First-principles data

Ga7P4As3 (R3m) | MACE-MPA-0 (machine-learned potential) | V/N 22.0 Å³/atom
Sn2S3Se (P3m1), +2% biaxial strain in the (0001) plane | rev-vdW-DF2 | V/N 24.4 Å³/atom
LiS (P63/mmc) | HSE06 | V/N 16.3 Å³/atom
ordered InP0.5Sb0.5 (P-4m2, no. 115) | PBEsol | V/N 23.6 Å³/atom
C6H5BrN2 (P-1, no. 2) | PET-MAD-S 1.6+D3(BJ) (machine-learned potential) | V/N 12.4 Å³/atom
ordered Sn0.4Ge0.6Se0.4Te0.6 (Imm2, no. 44) | PET-OMat-S (machine-learned potential) | V/N 28.5 Å³/atom
ordered GaSe0.5S0.5 (P2/m, no. 10) | HSE06+D3 | V/N 23.6 Å³/atom
C2H6Cl2SO (P21, no. 4), 2 GPa | PET-MAD-S 1.6+D3(BJ) (machine-learned potential) | V/N 11.2 Å³/atom
MnAl2GeO6 (R3) | r2SCAN | V/N 9.3 Å³/atom
CH3SiNO (Pnma, no. 62), 4 GPa | r²SCAN+D4 | V/N 9.9 Å³/atom
CdSnS2 (Pmmm, no. 47) | PBEsol | V/N 21.7 Å³/atom
Al2SnSe (I-42d, no. 122), 4 GPa | SCAN | V/N 25.1 Å³/atom